Simulation summary

## RbCr5S8 (space group #12)
r2SCAN results
remark: doubtful: it includes the strain energy of another functional's geometry
heat of formation: -1.13 eV/atom

## Eu3B2O6 (space group #167)
r2SCAN results
maximum spin magnetic moment on a single atom: 6.567 μ_B

## ilmenite-type zinc metasilicate (space group #148), ruthenium substituting for silicon, substituted fraction x = 1/8
optB86b-vdW results
net μ_spin per cell: 2 μ_B
maximum spin magnetic moment on a single atom: 1.393 μ_B

## TiNi2ZnAl4 (space group #139), scandium substituting for titanium, substituted fraction x = 1/4
r2SCAN results
length of lattice vector a: 3.935 Å
c-axis lattice parameter: 14.20 Å
mean dopant-site bond length (CN = 12): 2.844 Å
change in average atomic volume: 1.615 %

## TiMoS4 (space group #187), hafnium substituting for titanium, substituted fraction x = 1/4
GFN1-xTB (tight binding) results
remark: doubtful: it relaxed to a cell whose proportions differ from the given one's by over 8%
electronic density of states near the Fermi level (within about 0.4 eV): 0.470 states/eV per atom

## CsK2Br3 (space group Immm), (010) surface, 3.4 Å film
HSE06 results
mean NN distance: 3.395 Å
film thickness (nucleus to nucleus): 0.000 Å
minimum atomic pair distance r_min: 3.345 Å

## BeZnS2, (11-20) film, about 7 Å thick ({110} on the underlying cubic axes)
HSE06 results
E_vac − E_CBM: 2.81 eV

## ScHfSb (space group #129), tungsten substituting for scandium, substituted fraction x = 1/8
HSE06 results
electronic density of states near the Fermi level (within about 0.4 eV): 0.583 states/eV per atom

## RhPt8Pd2 (space group #12), (1 0 0) facet, d_slab = 20.3 Å
HSE06 results
electronic density of states near the Fermi level (within about 0.2 eV): 1.120 states/eV per atom

## Sc3Ir2In3 (space group P-62m), (10-10) surface, 19.2 Å film
r²SCAN+D3(BJ)-ATM+SOC results
calculated electronic band gap: 0.00 eV

## ScSbO4 (space group #109), neutral scandium-on-antimony antisite defect, 24-site supercell, all Δμ = 0 relative to the elemental phases
r2SCAN results
formation enthalpy: -1.72 eV

## ordered In0.25Al0.75P (space group #8), (0 1 0) facet, d_slab = 5.9 Å
r2SCAN results
surface energy γ: 0.90 J/m²

## RuRh2Al3 (space group #123)
HSEsol results
electronic density of states near the Fermi level (within about 0.4 eV): 0.197 states/eV per atom

## Ba2SiSSe3 (space group #11)
HSE03 results
calculated largest Eg near the Fermi energy: 3.096 eV
calculated HOMO-LUMO gap: 3.096 eV

## Y5CuTe4 (space group #87), (1 1 0) facet, d_slab = 20.1 Å
HSE06 results
remark: doubtful: it includes the strain energy of another functional's geometry
surface energy γ: 0.53 J/m²

## ordered CdSe0.5Te0.5 (space group #25)
rev-vdW-DF2 results
calculated largest Eg near the Fermi energy: 0.314 eV
calculated HOMO-LUMO gap: 0.314 eV

## Ga4P2NSb (space group Cm)
PBEsol results
atomic volume: 19.7 A^3/atom

## pseudowollastonite-type strontium metasilicate, potassium substituting for strontium (site 2 of 2), substituted fraction x = 1/6
r2SCAN results
length of lattice vector a: 12.39 Å
unit-cell edge length b: 7.249 Å
c-axis lattice parameter: 10.95 Å
mean dopant-site bond length (CN = 8): 2.782 Å
change in average atomic volume: 2.388 %

## Pd4Sn (space group #43), (1 0 0) facet, d_slab = 7.2 Å
HISS results
remark: doubtful: the cells may differ in a second way, such as a distortion that only some of them made, so their differences needn't come from the stated change
E_vac − EF: 4.90 eV

## IrNi2Ge (space group #123), neutral vacant germanium site, cell size N_atoms = 32
r2SCAN results
average outward breathing displacement of the defect's nearest neighbours: -0.035 Å
greatest distance moved by any host atom: 0.043 Å

## NiPt3Si4 (space group Pm)
PET-OMat-S (machine-learned potential) results
heat of formation: -0.61 eV/atom

## V2MoSi (space group #131), neutral silicon-on-vanadium antisite defect, cell size N_atoms = 32
r²SCAN+D3(BJ)-ATM results
remark: doubtful: the average over energy may be far from the value at the Fermi level itself, and can even change the other way
electronic density of states near the Fermi level (within about 0.4 eV): 0.604 states/eV per atom

## CrRu3 (space group #194), (0001) facet, d_slab = 4.2 Å
LDA results
electronic density of states near the Fermi level (within about 0.2 eV): 1.163 states/eV per atom

## YB4 (space group P4/mbm)
HSE06 results
remark: doubtful: it includes the strain energy of another functional's geometry
heat of formation: -0.65 eV/atom
observed: formation enthalpy = -261.7 kJ/mol (UB4 type, 298 K, reaction calorimetry with Pt)